Calculated properties

At the r2SCAN ΔSCF level, an In atom (neighbours O at 2.09, 2.14, 2.17, 2.32 and 2.41 Å; H at 1.90 Å; nearest metal Zn at 3.05 Å; 1.9 Å from the defect) at interstitial H (charge -1; as H on metal; nearest metals In at 1.9 Å, Zn at 2.1 Å, Ga at 2.1 Å, Zn at 2.3 Å and In at 3.1 Å) in InGaZnO₄ with an amorphous structure (remark: not checked against measurements; a learned potential made the glass; usually not the lowest form at this charge; without the cell's charged background, about 0.2 eV higher per unit of positive charge) shows an In 3d XPS binding energy shift vs. the mean over In atoms in the defect-free film of -0.09 eV.
At the r2SCAN ΔSCF level, an In atom (with a share of the trapped electrons; neighbours O at 2.14, 2.18, 2.18 and 2.35 Å; nearest metal In at 2.80 Å; 4.04 Å from the defect) at interstitial H (charge -1; as a hydroxyl; nearest metals In at 2.6 Å, In at 2.7 Å, Zn at 2.8 Å, Ga at 2.8 Å and Zn at 3.2 Å) in amorphous 2:1:1 indium-gallium-zinc oxide (remark: not checked against measurements; a learned potential made the glass; it may ionize in a larger cell; metals trap two of the electrons, and in HSE06 such forms are almost never as stable as charge +1; without the cell's charged background, about 0.2 eV higher per unit of positive charge) shows an In 3d XPS binding energy shift vs. the mean over In atoms in the defect-free film of -0.73 eV.